Calculated properties

cubic indium oxide, defect pair of a substitutional N impurity at the O site and a substitutional Sn impurity at the In site (NO–SnIn), charge +1, spin 1/2, on the In site with 6 O at a mean 2.18 Å, about C1 symmetry, nucleus: In with 5 O at 2.09 to 2.24 Å and 1 N at 2.51 Å, 2.51 Å from the atom with the most spin by r2SCAN on HSE06 geometries → indium-115 quadrupole coupling constant eQV_zz/h -146 MHz, site spin magnetisation (Voronoi-cell integration) 0.011 electrons
monoclinic hafnium oxide (P2$_{1}$/c), defect pair of a substitutional In impurity at the Hf site and a substitutional Zr impurity at the Hf site (InHf–ZrHf), charge 0, spin 1/2, about C1 symmetry, nucleus: In with 7 O at 2.09 to 2.49 Å, part of the defect, 2.49 Å from the atom with the most spin by PBEsol on HSE06 geometries → indium-115 quadrupole coupling constant eQV_zz/h 150 MHz, site spin magnetisation (Voronoi-cell integration) 0.003 electrons